Computed values

| compound | case | functional | remark | polar displacement of the metals along the armchair axis at s = 0.4 Å [Å] | polar displacement of the metals along the armchair axis at s = 0.84 Å [Å] | polar displacement of the metals along the armchair axis at s = 1.26 Å [Å] | polar displacement of the metals along the armchair axis at s = 1.66 Å [Å] | polar displacement of the metals along the armchair axis at s = 1.93 Å [Å] | polar displacement of the metals along the armchair axis at s = 2.3 Å [Å] |
|---|---|---|---|---|---|---|---|---|---|
| Janus monolayer Ge₂STe of SnS type with Ge–S in the top sublayer and Ge–Te in the bottom sublayer | fixed-cell uniform switching path, s the path length in the coordinates of every atom | r2SCAN+rVV10 | not checked against measurements | 0.33 | 0.16 | 0.12 | 0.09 | 0.11 | 0.13 |